Relaxed structures from a DFT study of these cases:
- C on O's site with added H near the interface of amorphous SiO2 on amorphous InGaZnO4
- C on O's site near the interface of amorphous SiO2 on amorphous InGaZnO4

They can include metastable forms and reference structures, such as a clean host or a free molecule. Learned potentials proposed many of the starting structures, and made any amorphous part.

A periodic cell (CGa20In20O149Si35Zn20, charge +1, net moment 1 μB), relaxed in HSE06:
245
Lattice="11 0 0 0 11 0 0 0 26.3236" pbc="T T T"
Si 9.283 10.136 0.021
Zn 0.805 5.602 0.385
O 9.992 0.535 0.503
O 6.623 1.94 0.458
O 4.505 3.594 0.537
O 1.712 7.336 0.528
Zn 8.688 2.006 0.602
O 2.017 2.167 0.581
O 1.999 10.141 0.635
Ga 6.158 0.188 0.688
In 5.342 5.565 1.008
O 9.541 8.994 1.115
In 0.856 0.626 1.52
O 8.406 5.903 1.554
In 7.66 8.294 1.605
Zn 2.757 3.497 1.808
O 0.978 4.56 1.997
Ga 1.317 8.489 1.997
O 8.975 3.169 2.118
C 7.286 5.612 2.159
O 6.239 10.548 2.397
O 4.121 5.359 2.661
Ga 10.63 3.505 2.811
Zn 4.713 9.374 2.831
O 2.965 8.454 2.86
O 0.239 7.318 2.982
O 0.782 10.067 3.001
O 0.38 1.858 3.111
O 5.85 2.69 3.227
O 3.647 10.986 3.338
O 7.255 5.334 3.369
Zn 7.741 2.633 3.511
O 8.1 8.57 3.589
O 3.11 3.012 3.669
Ga 4.705 4.006 3.771
Zn 3.755 6.933 3.832
Zn 0.931 5.733 3.866
Zn 7.596 10.358 3.968
Ga 2.296 10.056 4.118
In 5.175 1.002 4.179
O 8.537 0.994 4.275
O 10.497 4.408 4.449
O 5.222 8.12 4.358
In 10.008 8.072 4.47
In 10.622 0.685 4.69
O 2.454 6.097 4.979
Zn 6.912 7.576 5.048
Ga 2.581 2.201 5.233
O 1.71 0.576 5.345
In 8.604 4.879 5.359
O 6.278 10.738 5.367
O 4.85 4.662 5.475
O 8.589 6.867 5.524
O 10.315 9.819 5.484
O 7.357 3.253 5.555
O 2.635 9.078 5.642
O 4.264 1.812 5.901
O 0.187 7.089 6.041
Zn 5.034 9.253 6.065
O 10.169 1.898 6.348
In 8.017 1.341 6.429
O 1.951 3.557 6.389
Ga 3.232 5.008 6.381
Ga 1.918 7.556 6.45
Zn 10.979 3.659 6.528
Ga 5.765 3.647 6.778
O 6.346 8.012 7.034
O 9.554 4.861 7.283
In 2.099 10.488 7.277
O 3.065 6.477 7.431
Zn 10.115 9.804 7.415
Ga 10.175 6.66 7.541
O 6.188 1.921 7.572
O 4.283 10.176 7.603
O 8.271 10.627 7.568
Ga 4.573 1.008 7.696
O 6.699 4.999 7.706
O 4.084 3.935 7.909
Ga 7.608 8.965 7.962
O 9.279 8.139 8.146
O 1.603 8.623 8.136
O 2.791 1.289 8.175
Zn 10.393 1.615 8.423
Ga 2.44 3.05 8.447
O 0.346 10.95 8.364
O 8.546 2.304 8.467
Zn 5.836 6.7 8.487
Ga 8.021 4.098 8.667
O 0.582 3.256 8.758
O 0.484 6.147 8.788
Ga 6.877 1.542 9.41
In 2.38 7.029 9.392
O 4.428 7.691 9.521
O 5.108 0.765 9.645
Ga 10.85 4.694 9.699
O 6.926 9.158 9.664
In 4.827 9.664 9.793
O 6.675 3.36 9.94
Zn 4.874 4.125 9.855
O 9.024 4.969 9.947
Zn 0.939 9.667 9.966
O 3.159 3.057 10.238
O 6.373 6.195 10.471
O 3.569 5.597 10.572
O 2.906 10.174 10.735
O 10.364 10.443 10.829
O 7.715 0.783 10.854
In 3.174 1.168 11.011
In 8.416 9.769 10.958
O 1.44 8.042 11.082
O 0.597 5.007 11.35
Ga 8.007 5.889 11.262
Ga 4.841 6.771 11.347
O 9.825 2.564 11.452
Zn 2.431 4.328 11.525
O 9.057 7.32 11.697
Ga 10.642 0.956 11.878
In 7.798 2.689 11.852
O 1.334 1.655 12.002
O 4.805 8.543 12.06
O 5.771 2.534 12.355
In 0.196 6.944 12.361
O 7.654 4.667 12.594
Zn 10.633 3.875 12.651
In 2.744 8.959 12.734
O 7.636 9.523 12.857
O 3.664 1.165 13.065
O 4.621 5.753 13.088
O 9.981 0.071 13.417
O 2.248 6.897 13.384
Si 5.172 1.569 13.543
O 2.516 4.206 13.455
Ga 5.808 9.226 13.545
Zn 8.578 7.934 13.562
O 5.976 0.161 13.676
O 10.293 5.533 13.665
O 10.474 8.418 13.711
Zn 7.956 0.227 13.814
O 1.425 10.18 13.757
In 6.007 4.255 13.899
Si 3.168 5.658 13.901
In 1.974 2.102 14.004
O 8.285 2.12 14.024
O 10.916 2.706 14.171
Si 10.896 9.912 14.155
O 6.71 7.783 14.401
O 4.135 9.231 14.52
O 5.178 2.568 14.781
Si 9.522 2.569 14.996
Si 9.804 5.475 15.202
O 8.705 6.668 15.425
O 9.138 4.047 15.546
O 6.407 5.329 15.528
O 3.451 5.657 15.49
Si 7.055 6.754 15.621
O 10.408 10.053 15.71
O 2.191 2.031 15.965
O 0.079 5.694 16.148
Si 4.102 9.694 16.087
O 9.76 1.563 16.233
O 5.427 10.593 16.299
O 2.793 10.523 16.505
O 7.938 10.787 16.494
Si 9.546 0.022 16.668
Si 3.621 5.107 17.007
O 6.686 7.42 17.04
Si 2.524 1.009 17.127
O 4.428 3.732 17.052
O 4.25 8.454 17.097
Si 6.548 0.182 17.275
O 6.346 1.778 17.45
O 2.127 4.932 17.632
Si 0.618 5.506 17.64
Si 4.987 2.532 17.945
Si 5.289 7.483 17.856
O 3.823 1.417 18.023
O 4.487 6.096 17.956
O 1.305 0.948 18.179
O 9.977 10.755 18.191
O 0.622 6.991 18.287
O 10.619 4.561 18.507
O 6.492 10.502 18.744
Si 10.979 0.718 19.027
O 10.122 2.065 19.26
O 5.757 8.027 19.314
O 5.334 3.134 19.418
O 2.65 8.048 19.65
Si 10.346 3.569 19.75
Si 1.171 7.393 19.73
Si 5.913 9.539 19.892
O 0.384 0.085 20.448
O 0.193 8.463 20.435
O 4.407 9.898 20.389
O 3.121 4.156 20.459
O 0.64 3.535 20.712
Si 4.691 3.882 20.668
O 9.068 4.025 20.66
O 1.257 6.072 20.651
Si 3.375 8.775 20.905
O 5.36 5.339 20.95
Si 1.736 4.618 21.113
O 6.817 9.628 21.22
Si 0.666 9.755 21.292
O 2.217 9.553 21.723
O 4.061 7.601 21.812
O 4.862 2.974 21.997
Si 8.73 3.961 22.232
Si 5.036 6.363 22.152
O 6.085 0.771 22.597
O 7.423 3.083 22.573
O 1.862 4.697 22.724
O 6.435 6.949 22.667
O 10.848 9.842 22.658
Si 6.784 10.321 22.694
Si 6.021 2.334 22.909
O 8.542 5.439 22.881
O 8.906 8.064 22.888
O 10.032 3.423 23.035
O 8.343 10.616 23.059
Si 7.913 6.864 23.273
O 4.344 5.466 23.356
Si 9.469 9.516 23.369
O 6.079 9.407 23.807
Si 2.935 4.875 23.887
O 5.588 2.521 24.468
Si 10.4 3.413 24.596
O 2.935 3.45 24.684
O 0.595 2.354 24.776
O 2.741 0.68 24.92
O 2.407 6.043 24.919
O 7.769 6.885 24.907
O 9.818 9.565 24.942
O 2.975 8.85 24.996
Si 2.129 2.161 25.277
O 10.646 4.921 25.314
O 9.012 3.098 25.386
In 6.18 8.453 25.555
Si 2.902 7.39 25.714
In 8.531 5.168 25.816
Si 3.096 10.312 25.77
O 6.596 4.494 25.885
Si 5.771 3.093 25.961
O 4.445 7.113 26.206
O 7.673 10.456 26.207
O 4.661 10.367 26.291

A periodic cell (CGa20In20O149Si35Zn20, charge +1, net moment 1 μB), relaxed in HSE06:
245
Lattice="11 0 0 0 11 0 0 0 26.3236" pbc="T T T"
O 7.672 9.991 0.249
Si 9.323 10.01 0.151
O 4.575 10.285 0.252
O 6.68 1.768 0.361
Zn 0.478 5.651 0.379
O 4.6 3.56 0.545
O 9.862 0.484 0.626
Zn 8.686 2.07 0.602
O 1.885 2.32 0.606
O 1.573 7.332 0.559
O 1.856 10.23 0.707
Ga 6.2 0.05 0.754
O 9.626 5.923 0.8
In 5.372 5.569 0.971
O 10.049 8.93 1.128
In 0.776 0.761 1.577
Zn 2.659 3.658 1.853
Ga 0.965 8.616 1.884
In 8.905 7.381 2.032
O 0.911 4.66 2.13
O 8.89 3.208 2.157
C 7.058 6.075 2.416
O 6.07 10.701 2.525
O 4.007 5.327 2.6
Zn 4.501 9.431 2.671
Ga 10.525 3.616 2.84
O 2.655 8.502 2.85
O 10.906 7.413 3.095
O 0.596 10.206 3.101
O 0.303 1.98 3.173
O 5.836 2.712 3.238
O 3.501 0.002 3.351
Zn 7.712 2.62 3.541
O 6.905 5.471 3.482
O 8.259 8.702 3.648
O 3.112 2.995 3.657
Ga 4.688 4.038 3.732
Zn 3.611 6.969 3.678
Zn 0.799 5.826 3.847
Zn 7.496 10.395 3.849
In 5.084 1.006 4.105
Ga 2.173 10.019 4.095
O 5.098 8.182 4.225
O 8.517 0.975 4.309
O 10.295 4.509 4.494
In 10.604 0.703 4.703
In 9.957 8.225 4.815
O 2.353 6.176 4.945
Zn 6.838 7.716 4.87
Ga 2.566 2.235 5.226
O 1.685 0.638 5.375
O 6.219 10.779 5.354
O 4.772 4.689 5.454
In 8.398 4.96 5.514
O 7.29 3.248 5.553
O 8.431 6.938 5.554
O 2.562 9.105 5.654
O 10.517 9.915 5.755
O 4.273 1.889 5.893
Zn 4.95 9.293 5.99
O 0.129 7.069 6.149
O 10.115 1.943 6.349
O 1.883 3.603 6.349
Ga 3.147 5.051 6.314
In 7.953 1.324 6.413
Zn 10.896 3.724 6.389
Ga 1.867 7.594 6.47
Ga 5.645 3.604 6.742
O 6.241 8.036 6.987
O 9.51 4.891 7.323
In 1.99 10.528 7.253
O 2.977 6.472 7.43
O 6.143 1.909 7.582
O 6.659 4.974 7.64
Zn 10.055 9.877 7.645
O 4.21 10.182 7.573
O 8.198 10.62 7.57
Ga 4.523 1.001 7.664
Ga 10.135 6.666 7.664
O 4.027 3.963 7.9
Ga 7.51 8.96 7.926
O 2.749 1.322 8.125
O 9.193 8.151 8.17
O 1.545 8.657 8.164
Zn 10.367 1.702 8.391
Ga 2.399 3.074 8.434
Zn 5.765 6.692 8.426
O 0.333 0.038 8.474
O 8.492 2.306 8.459
Ga 7.946 4.085 8.674
O 0.561 3.291 8.771
O 0.421 6.177 8.897
Ga 6.814 1.537 9.404
In 2.33 7.047 9.405
O 4.379 7.684 9.498
O 5.043 0.759 9.636
O 6.856 9.158 9.644
Ga 10.798 4.674 9.739
In 4.757 9.664 9.747
Zn 4.816 4.128 9.847
O 6.611 3.357 9.932
O 8.966 4.954 9.949
Zn 0.93 9.7 10.022
O 3.114 3.055 10.234
O 6.319 6.179 10.436
O 3.51 5.601 10.568
O 2.867 10.175 10.732
O 7.662 0.774 10.835
O 10.298 10.399 10.858
In 3.134 1.17 11.013
In 8.34 9.753 10.959
O 1.409 8.044 11.113
Ga 7.945 5.878 11.257
Ga 4.798 6.764 11.333
O 0.55 4.988 11.382
O 9.776 2.551 11.455
Zn 2.39 4.32 11.532
O 8.996 7.308 11.694
Ga 10.586 0.934 11.88
In 7.75 2.665 11.861
O 1.283 1.627 12.004
O 4.755 8.524 12.059
O 5.724 2.509 12.345
In 0.152 6.935 12.373
O 7.594 4.651 12.582
Zn 10.58 3.86 12.67
In 2.706 8.936 12.76
O 7.588 9.517 12.865
O 3.616 1.15 13.065
O 4.578 5.734 13.072
O 9.931 0.065 13.432
O 2.204 6.875 13.396
Si 5.126 1.555 13.541
O 2.481 4.184 13.459
Ga 5.762 9.211 13.546
Zn 8.53 7.921 13.564
O 5.931 0.149 13.682
O 10.236 5.528 13.668
O 10.425 8.41 13.713
O 1.378 10.168 13.756
Zn 7.91 0.211 13.865
In 5.96 4.246 13.903
Si 3.133 5.637 13.902
In 1.926 2.077 14.015
O 8.241 2.116 14.034
O 10.872 2.693 14.178
Si 10.85 9.903 14.162
O 6.659 7.762 14.392
O 4.089 9.216 14.523
O 5.129 2.56 14.774
Si 9.48 2.564 15.008
Si 9.763 5.477 15.212
O 8.659 6.668 15.426
O 6.375 5.313 15.53
O 3.439 5.639 15.484
O 9.107 4.045 15.557
Si 7.01 6.745 15.622
O 10.376 10.045 15.72
O 2.126 2.005 15.979
O 0.042 5.72 16.145
Si 4.059 9.677 16.094
O 9.72 1.556 16.241
O 5.393 10.564 16.297
O 2.753 10.509 16.509
O 7.901 10.777 16.471
Si 9.51 0.014 16.675
Si 3.594 5.098 17.009
O 6.642 7.419 17.035
Si 2.476 0.989 17.145
O 4.388 3.716 17.057
O 4.203 8.435 17.099
Si 6.512 0.166 17.268
O 6.305 1.761 17.426
O 2.092 4.943 17.612
Si 0.587 5.52 17.638
Si 4.954 2.514 17.946
Si 5.252 7.477 17.864
O 3.785 1.402 18.022
O 4.463 6.083 17.957
O 1.268 0.911 18.209
O 9.925 10.752 18.202
O 0.591 6.996 18.301
O 10.591 4.553 18.479
O 6.468 10.494 18.738
Si 10.931 0.703 19.054
O 10.086 2.063 19.265
O 5.726 8.03 19.315
O 5.327 3.104 19.414
Si 10.321 3.575 19.734
Si 1.151 7.386 19.747
O 2.621 8.06 19.659
Si 5.884 9.541 19.897
O 3.086 4.09 20.377
O 4.377 9.907 20.384
O 0.306 0.057 20.477
O 0.17 8.436 20.48
O 9.049 4.078 20.631
O 1.268 6.051 20.637
O 0.616 3.533 20.688
Si 4.651 3.856 20.651
O 5.277 5.33 20.923
Si 3.349 8.785 20.916
Si 1.739 4.588 21.086
O 6.786 9.642 21.223
Si 0.628 9.739 21.333
O 2.192 9.566 21.733
O 4.054 7.617 21.815
O 4.814 2.966 21.992
Si 5.01 6.356 22.138
Si 8.734 3.922 22.204
O 7.379 3.113 22.495
O 6.078 0.794 22.605
O 6.462 6.914 22.552
O 1.917 4.653 22.683
O 10.833 9.812 22.716
Si 6.763 10.338 22.699
Si 6 2.361 22.896
O 10.007 3.24 22.92
O 8.897 8.039 22.903
O 8.586 5.379 22.963
O 8.33 10.606 23.056
Si 7.897 6.831 23.247
O 4.351 5.487 23.373
Si 9.436 9.497 23.404
O 6.063 9.456 23.835
Si 2.907 4.934 23.902
O 5.634 2.607 24.457
Si 10.513 3.242 24.456
O 0.686 2.14 24.621
O 2.912 3.534 24.752
O 2.356 6.167 24.816
O 7.678 6.83 24.865
O 10.89 4.718 25.024
O 9.717 9.551 24.99
O 2.887 0.745 25.101
O 2.891 8.907 25.121
Si 2.154 2.202 25.313
O 9.146 2.959 25.312
In 6.184 8.34 25.512
In 8.69 5.073 25.566
Si 2.788 7.407 25.775
Si 3.057 10.334 25.921
Si 5.866 3.047 25.991
O 6.804 4.378 26.064
O 4.313 7.1 26.296

A periodic cell (Ga20In20O150Si35Zn20), relaxed in r2SCAN:
245
Lattice="11 0 0 0 11 0 0 0 26.3236" pbc="T T T"
O 6.813 4.386 0.028
Si 9.068 9.944 0.173
O 6.566 1.757 0.327
O 4.519 3.633 0.474
Zn 0.357 5.602 0.533
Ga 6.118 0.021 0.633
O 2.116 2.24 0.637
O 1.54 7.305 0.571
Zn 8.624 2.068 0.743
O 1.925 10.238 0.667
O 9.464 5.879 0.906
In 5.425 5.673 1.032
O 9.813 8.757 1.02
O 9.166 0.249 1.145
O 6.52 7.493 1.248
Zn 2.789 3.764 1.709
Ga 0.596 8.521 1.689
In 1.833 0.737 2.147
O 0.98 4.558 2.099
In 8.529 7.204 2.105
O 8.916 3.208 2.263
O 6.342 10.543 2.374
O 4.239 5.052 2.6
Zn 5.686 8.664 2.755
Ga 10.631 3.459 2.858
O 3.816 8.138 2.88
Zn 8.272 10.593 2.932
O 10.914 7.214 2.961
O 0.295 1.742 3.095
O 1.026 9.687 3.088
O 3.476 10.992 3.192
O 5.901 2.328 3.257
O 7.183 5.862 3.476
O 8.437 8.757 3.542
O 3.026 2.812 3.551
Zn 7.76 2.593 3.656
Ga 4.715 3.611 3.694
Ga 2.776 9.377 3.739
Zn 0.9 5.75 3.859
Zn 4.092 6.53 3.867
O 6.19 6.854 4.008
In 5.293 0.483 4.082
O 8.502 0.86 4.383
O 10.416 4.442 4.479
In 10.233 8.263 4.655
In 10.678 0.674 4.796
O 5.77 9.546 4.782
O 2.523 6.065 4.894
Ga 2.691 2.118 5.236
Zn 7.181 8.188 5.18
In 8.427 5.14 5.295
O 1.695 0.639 5.401
O 4.784 4.43 5.363
O 7.396 3.307 5.559
O 2.84 8.941 5.556
O 4.38 1.518 5.778
O 8.729 7.14 5.768
O 10.706 9.862 5.814
O 0.293 6.974 6.019
Ga 3.233 4.95 6.321
Zn 4.741 8.991 6.325
O 10.207 1.937 6.416
O 1.961 3.526 6.352
Zn 10.927 3.752 6.376
Ga 1.989 7.518 6.438
In 8.116 1.434 6.501
Ga 5.784 3.611 6.74
O 6.255 7.958 7.102
In 1.963 10.513 7.15
O 9.47 4.894 7.246
O 3.17 6.436 7.398
O 8.147 10.539 7.39
Ga 10.076 6.726 7.455
O 6.19 1.87 7.557
Zn 10.029 9.865 7.635
Ga 4.53 0.987 7.688
O 6.661 5.01 7.654
O 4.202 10.164 7.719
O 4.108 3.884 7.866
O 1.629 8.626 8.026
Ga 7.536 8.915 8.024
O 2.748 1.306 8.125
O 9.242 8.167 8.31
Ga 2.404 3.072 8.388
Zn 10.448 1.708 8.476
O 8.549 2.313 8.508
Zn 5.709 6.627 8.48
O 0.339 10.996 8.493
Ga 8.028 4.142 8.607
O 0.432 6.217 8.725
O 0.568 3.329 8.765
Ga 6.824 1.559 9.428
In 2.323 7.051 9.359
O 4.36 7.714 9.533
O 5.041 0.822 9.675
Ga 10.81 4.78 9.657
O 6.86 9.207 9.705
Zn 4.832 4.138 9.83
In 4.769 9.696 9.848
O 6.644 3.393 9.911
O 8.976 5.018 9.939
Zn 0.937 9.753 10.004
O 3.108 3.106 10.201
O 6.297 6.201 10.456
O 3.503 5.611 10.558
O 2.84 10.213 10.783
O 7.669 0.79 10.878
O 10.327 10.441 10.893
In 3.121 1.223 10.98
O 1.38 8.09 11.049
In 8.39 9.73 10.991
Ga 7.942 5.935 11.238
O 0.536 5.073 11.332
Ga 4.767 6.801 11.333
O 9.764 2.618 11.435
Zn 2.356 4.343 11.501
O 8.966 7.396 11.69
In 7.731 2.747 11.825
Ga 10.568 1.004 11.862
O 1.262 1.72 11.976
O 4.758 8.587 12.052
O 5.689 2.586 12.343
In 0.13 7.003 12.335
Zn 10.577 3.93 12.625
O 7.599 4.729 12.596
In 2.676 9.022 12.73
O 7.578 9.556 12.903
O 3.581 1.189 13.058
O 4.546 5.801 13.083
O 9.907 0.153 13.433
O 2.43 4.245 13.441
O 2.167 6.948 13.379
Si 5.086 1.613 13.532
Ga 5.738 9.269 13.549
O 10.217 5.589 13.649
Zn 8.508 7.959 13.59
O 5.899 0.207 13.662
O 10.406 8.479 13.698
Zn 7.881 0.293 13.763
O 1.353 10.264 13.766
In 5.934 4.296 13.887
Si 3.086 5.698 13.886
In 1.885 2.118 13.998
O 8.185 2.183 14.017
O 10.832 2.768 14.164
Si 10.82 9.977 14.15
O 6.598 7.799 14.395
O 4.04 9.269 14.511
O 5.075 2.61 14.777
Si 9.434 2.621 14.985
Si 9.725 5.524 15.186
O 8.618 6.721 15.411
O 9.05 4.101 15.539
O 6.329 5.348 15.547
O 3.374 5.698 15.48
Si 6.959 6.787 15.621
O 10.341 10.099 15.713
O 2.068 2.077 15.979
O 10.997 5.742 16.142
Si 4 9.733 16.08
O 9.663 1.612 16.227
O 5.338 10.618 16.273
O 2.693 10.567 16.508
O 7.857 10.8 16.487
Si 9.462 0.065 16.659
O 4.351 3.771 17.045
Si 3.543 5.146 16.999
O 6.594 7.466 17.039
Si 2.422 1.054 17.141
O 4.146 8.494 17.096
Si 6.461 0.21 17.248
O 6.273 1.811 17.384
O 2.047 4.967 17.62
Si 0.535 5.531 17.635
Si 4.924 2.56 17.916
Si 5.195 7.531 17.86
O 3.747 1.453 18.008
O 4.403 6.136 17.957
O 1.218 0.995 18.223
O 9.887 10.795 18.186
O 0.523 7.01 18.302
O 10.55 4.556 18.488
O 6.372 10.558 18.731
Si 10.879 0.738 19.058
O 10.004 2.082 19.311
O 5.658 8.085 19.318
O 5.326 3.13 19.388
Si 1.094 7.383 19.749
O 2.557 8.078 19.66
Si 10.291 3.594 19.762
Si 5.796 9.604 19.896
O 3.067 4.064 20.352
O 4.282 9.948 20.389
O 0.26 0.046 20.462
O 0.099 8.412 20.503
Si 4.638 3.862 20.631
O 1.238 6.03 20.611
O 0.609 3.501 20.683
O 9.082 4.161 20.713
O 5.226 5.353 20.893
Si 3.281 8.801 20.925
Si 1.726 4.571 21.069
O 6.696 9.73 21.223
Si 0.548 9.732 21.34
O 4.01 7.633 21.806
O 2.11 9.551 21.757
O 4.83 2.974 21.971
Si 4.976 6.371 22.12
Si 8.739 3.94 22.276
O 7.407 3.056 22.446
O 6.459 6.91 22.466
O 1.899 4.647 22.663
O 10.727 9.833 22.705
O 5.973 0.796 22.788
Si 6.643 10.317 22.751
Si 6 2.393 22.917
O 10.001 3.262 23.022
O 8.516 5.372 23.1
O 8.857 8.043 23.149
O 8.21 10.596 23.107
Si 7.793 6.844 23.338
O 4.323 5.497 23.361
Si 9.372 9.565 23.494
O 5.948 9.309 23.776
Si 2.89 4.89 23.895
O 5.705 2.847 24.444
Si 10.458 3.207 24.582
O 2.893 3.459 24.684
O 0.64 2.125 24.768
O 2.283 6.085 24.826
O 7.412 6.783 24.921
O 2.878 0.69 24.983
O 2.776 8.836 25.027
O 9.757 9.859 25.044
O 10.797 4.703 25.149
Si 2.17 2.135 25.332
O 9.072 2.882 25.397
In 8.617 5.065 25.591
In 5.987 8.327 25.576
Si 2.725 7.359 25.732
Si 3.034 10.27 25.805
Si 5.825 3.097 26.032
O 4.286 7.059 26.152
O 7.433 9.814 26.259
O 4.627 10.157 26.288

A periodic cell (CGa20HIn20O149Si35Zn20, charge -1), relaxed in r2SCAN:
246
Lattice="11 0 0 0 11 0 0 0 26.3236" pbc="T T T"
O 7.697 10.148 0.149
Si 9.362 10.206 0.076
O 9.877 0.667 0.386
O 6.722 1.988 0.384
O 1.475 7.522 0.398
Zn 0.46 5.796 0.541
Zn 8.815 2.184 0.583
O 4.593 3.783 0.586
Ga 6.282 0.238 0.71
O 2.088 2.523 0.755
O 2.072 10.429 0.799
In 5.254 5.911 0.948
O 9.547 6.046 1.01
O 10.097 9.174 1.145
C 6.008 7.876 1.397
Ga 1.015 8.82 1.804
Zn 3.014 3.852 1.98
In 8.994 7.646 2.041
H 6.88 7.937 2.063
In 1.934 0.989 2.225
O 9.06 3.253 2.178
O 1.054 4.778 2.181
Zn 4.882 9.178 2.508
O 6.21 10.95 2.497
O 4.219 5.321 2.757
O 2.594 8.317 2.828
Ga 10.703 3.633 2.861
O 10.91 7.535 3.108
O 6.031 2.847 3.215
O 0.815 10.281 3.161
O 3.672 10.737 3.228
O 0.493 2.062 3.347
O 3.188 2.422 3.411
Zn 7.881 2.466 3.456
Zn 3.719 6.984 3.74
O 8.229 8.577 3.734
Ga 5.573 4.52 3.785
Zn 7.481 10.33 3.844
Zn 0.85 5.962 3.854
In 5.071 1.137 3.965
O 7.029 5.638 3.976
Ga 2.372 9.737 4.072
O 8.643 0.852 4.254
O 5.135 8.208 4.375
O 10.389 4.569 4.499
In 10.729 0.63 4.674
Zn 6.84 7.4 4.925
In 10.001 8.216 4.902
O 2.425 6.168 4.963
Ga 2.627 2.217 5.173
O 6.257 10.893 5.303
O 1.825 0.583 5.385
In 8.433 4.945 5.397
O 4.796 4.582 5.469
O 7.34 3.153 5.625
O 2.637 9.024 5.713
O 10.6 9.895 5.844
O 4.33 1.884 5.901
O 8.62 6.966 5.909
Zn 5.089 9.332 5.983
O 0.221 7.018 6.157
O 10.166 1.883 6.324
O 1.916 3.567 6.261
Zn 10.916 3.677 6.29
Ga 3.191 4.994 6.284
In 7.961 1.221 6.353
Ga 1.942 7.522 6.514
Ga 5.683 3.495 6.726
O 6.254 7.938 6.998
In 2.01 10.497 7.22
O 9.494 4.771 7.311
O 3.054 6.385 7.465
Ga 10.022 6.628 7.542
Ga 4.549 0.965 7.647
O 6.177 1.821 7.631
O 4.284 10.145 7.569
O 8.181 10.531 7.569
O 6.621 4.902 7.686
Zn 10.056 9.867 7.719
O 4.046 3.898 7.916
Ga 7.548 8.831 7.926
O 2.793 1.263 8.204
O 1.626 8.633 8.2
Zn 10.417 1.689 8.329
O 9.252 8.139 8.331
Zn 5.689 6.593 8.373
O 0.376 0.025 8.487
O 8.54 2.214 8.472
Ga 2.446 3.034 8.46
Ga 8.002 4.014 8.599
O 0.617 3.26 8.767
O 0.378 6.173 8.818
Ga 6.882 1.435 9.406
In 2.31 6.964 9.408
O 4.381 7.619 9.51
O 6.86 9.053 9.639
O 5.08 0.694 9.702
Ga 10.805 4.669 9.667
In 4.783 9.603 9.718
Zn 4.889 4.102 9.829
O 6.668 3.272 9.936
O 8.967 4.894 9.94
Zn 0.98 9.646 9.967
O 3.18 3.033 10.262
O 6.28 6.06 10.442
O 3.487 5.559 10.591
O 2.88 10.109 10.751
O 10.345 10.301 10.837
O 7.716 0.676 10.88
In 8.4 9.59 10.903
In 3.193 1.116 10.958
O 1.412 8.005 11.103
Ga 7.937 5.832 11.219
O 0.56 4.962 11.335
Ga 4.785 6.724 11.324
O 9.794 2.518 11.408
Zn 2.393 4.257 11.536
O 8.972 7.289 11.66
Ga 10.596 0.887 11.777
In 7.758 2.667 11.795
O 1.298 1.578 11.941
O 4.769 8.478 12.067
In 0.157 6.898 12.338
O 5.733 2.5 12.362
Zn 10.593 3.827 12.61
O 7.628 4.641 12.598
In 2.708 8.93 12.727
O 7.587 9.451 12.824
O 3.624 1.1 13.053
O 4.578 5.706 13.091
O 9.942 0.058 13.368
O 2.195 6.858 13.401
Si 5.126 1.526 13.543
O 2.462 4.158 13.47
Ga 5.765 9.188 13.533
Zn 7.924 0.213 13.625
O 10.236 5.495 13.632
Zn 8.52 7.878 13.553
O 5.946 0.12 13.656
O 10.416 8.388 13.671
O 1.378 10.163 13.767
In 5.969 4.208 13.896
Si 3.122 5.615 13.903
In 1.907 2.003 13.965
O 8.227 2.095 13.989
O 10.87 2.679 14.142
Si 10.833 9.888 14.116
O 6.648 7.752 14.417
O 4.082 9.22 14.521
O 5.117 2.519 14.793
Si 9.47 2.537 14.958
Si 9.761 5.444 15.175
O 8.658 6.639 15.408
O 9.092 4.017 15.522
O 6.362 5.287 15.542
O 3.418 5.653 15.496
Si 7.004 6.72 15.631
O 10.327 10.017 15.669
O 2.134 2.015 15.943
O 0.045 5.681 16.111
Si 4.053 9.699 16.086
O 9.713 1.536 16.2
O 5.362 10.624 16.284
O 2.734 10.513 16.522
O 7.877 10.764 16.498
Si 9.483 10.996 16.634
Si 3.584 5.127 17.023
Si 2.47 1.013 17.128
O 4.384 3.748 17.069
O 6.661 7.388 17.061
O 4.237 8.468 17.105
Si 6.495 0.2 17.258
O 6.308 1.801 17.415
O 2.082 4.963 17.638
Si 0.559 5.503 17.62
Si 5.268 7.503 17.888
O 3.779 1.427 18.013
Si 4.953 2.54 17.95
O 4.449 6.119 17.978
O 1.249 0.975 18.188
O 9.941 10.733 18.152
O 0.511 6.984 18.282
O 10.559 4.524 18.443
O 6.432 10.548 18.74
Si 10.906 0.713 19.013
O 10.021 2.051 19.242
O 5.738 8.085 19.335
O 5.338 3.114 19.424
O 2.55 8.077 19.598
Si 10.3 3.559 19.718
Si 1.096 7.37 19.725
Si 5.829 9.617 19.91
O 4.285 9.955 20.289
O 0.276 0.046 20.425
O 3.102 4.071 20.387
O 0.115 8.409 20.482
O 0.635 3.478 20.614
O 9.079 4.105 20.65
O 1.257 6.018 20.589
Si 4.675 3.878 20.67
Si 3.286 8.817 20.847
O 5.27 5.374 20.894
Si 1.729 4.553 21.062
Si 0.571 9.738 21.308
O 6.657 9.812 21.274
O 4.016 7.668 21.731
O 2.139 9.577 21.692
O 4.887 3.012 22.017
Si 4.967 6.413 22.103
Si 8.762 4.009 22.239
O 7.463 3.096 22.507
O 6.405 6.988 22.516
O 1.855 4.601 22.658
O 10.781 9.862 22.683
O 8.842 8.104 22.833
Si 6.715 10.406 22.805
O 6.033 0.873 22.899
O 8.507 5.473 22.924
Si 6.045 2.476 23.007
O 10.089 3.455 22.978
O 8.3 10.664 23.089
Si 7.827 6.923 23.241
O 4.256 5.558 23.303
Si 9.398 9.528 23.406
Si 2.786 5.116 23.865
O 6.082 9.397 23.866
O 5.706 2.958 24.517
O 2.121 6.482 24.465
Si 10.483 3.484 24.556
O 0.65 2.41 24.825
O 2.828 3.829 24.874
O 7.629 6.963 24.855
O 2.794 9.168 25.026
O 9.718 9.497 24.978
O 2.858 0.994 25.101
O 10.821 4.971 25.157
O 9.046 3.217 25.299
Si 2.149 2.439 25.455
Si 2.642 7.607 25.537
In 8.638 5.299 25.68
In 6.142 8.518 25.68
O 4.133 7.12 25.902
Si 3.115 10.55 25.861
Si 5.904 3.29 26.098
O 6.795 4.645 26.314
O 4.705 10.53 26.312
